DFT results

Ta₂O₅ (Pmma) by r2SCAN (remark: has imaginary modes) => ε∞ 5.35, refractive index 2.31, optical anisotropy Δn 0.378, below-gap reflectance 0.157, clamped-ion polarisability 12.3 Å³ per formula unit, frequency of the highest polar LO mode 963 cm^-1; vs experiment: Ta2O5 (phase not stated): electronic permittivity = 4.84 (from refractive index squared), refractive index = 2.24 (single crystal, at 514.5 nm)
BaLaCuTe2Se (Cmcm) by r2SCAN+SOC (remark: The undoped crystal's own electrons and holes change the coefficient by 10 μV/K or more up to 10¹⁸ per cm³ at 900 K, and the second set's often at heavier doping and lower temperature too. Those values hang on the gap, and on giving electrons and holes the same relaxation time. r2SCAN usually makes a gap too narrow. HSE06 gives these bands a gap of 1.22 eV) => undoped Seebeck coefficient at 600 K in the density-of-states scattering model -474 μV K⁻¹, undoped Seebeck coefficient at 900 K in the density-of-states scattering model -411 μV K⁻¹
Ba3MgTiWO9 (P63mc) by r2SCAN (remark: without LO-TO splitting) => top zone-centre optical mode 825 cm^-1
CdGa₄Sb₄Se (R3m) by r2SCAN+SOC (remark: The undoped crystal's own electrons and holes change the coefficient by 10 μV/K or more up to 10¹⁸ per cm³ at 600 K and up to 10¹⁹ at 900 K, and the second set's often at heavier doping and lower temperature too. Those values, of which some even have their sign reversed, hang on the gap, and on giving electrons and holes the same relaxation time. r2SCAN usually makes a gap too narrow. HSE06 gives these bands a gap of 0.60 eV) => Seebeck coefficient α at 300 K without doping -261 μV K⁻¹, Seebeck coefficient α at 600 K without doping -169 μV K⁻¹, Seebeck coefficient α at 900 K without doping -172 μV K⁻¹
Li₃BP₂O₈ (P-1), holes by r2SCAN+SOC (remark: The holes are so heavy that they may hop rather than move in bands, which the calculation assumes) => Seebeck coefficient at 900 K and a carrier concentration of 1e+18 cm⁻³ 836 μV K⁻¹, Seebeck coefficient at 900 K and a carrier concentration of 1e+19 cm⁻³ 638 μV K⁻¹, Seebeck coefficient at 900 K and a carrier concentration of 1e+20 cm⁻³ 440 μV K⁻¹, Seebeck coefficient at 900 K and a carrier concentration of 1e+21 cm⁻³ 241 μV K⁻¹
LaIrO₃ (Pnma), temp. 600 K by r2SCAN => lattice heat conductivity 3.3 W/m·K, κL (isotopically pure) 3.3 W/m·K, lattice thermal conductivity including grain-boundary scattering (100 nm grains) 2.7 W/m·K, lattice thermal diffusivity 1.1 mm²/s, isochoric heat capacity per unit volume 3.07 MJ/(m³ K), heat-capacity-weighted anharmonic phonon linewidth as a percentage of frequency 5.3
SmRhZn (Pnma) by r2SCAN => rms electron speed at EF 0.49 ×10⁶ m/s, ω_log 11 meV, coupling-weighted RMS phonon energy 13 meV, λ⟨ω²⟩ 67 meV², phonon energy ħω where cumulative λ(ω) reaches λ/2 12 meV, ħω_max 23 meV
Rb₂Se₃ (Cmc2₁) by r2SCAN and r2SCAN+rVV10 => index of refraction for a-polarized light 2.575, refractive index nb (E ∥ b) 1.867, n (E ∥ c) 2.265